First-principles data

1. pristine copper (111) substrate, surface Cu atom (bonded to H and 9 Cu, and to N of the adsorbate; 0.2 Å above the adsorbate-free surface's top heavy atom) beside the adsorbed product of the step N2H4 → NHNH2* + H* (N2H4 dissociates at a bond to H), surface concentration Γ = 1.14 nm⁻²: r²SCAN+rVV10 (remark: the product may have lower forms) bond length Cu-H 1.80 Å, shortest bond length Cu-Cu 2.49 Å, longest bond length Cu-Cu 2.71 Å, bond length Cu-N (to the adsorbate) 2.01 Å